Q: What does r2SCAN give for CaRu3C (Pm-3m)?
A: The theoretical band-gap energy is 0.00 eV.

Task: estimate the r²SCANh result for RhIrAs (F-43m).
Answer: heat of formation -0.39 eV per atom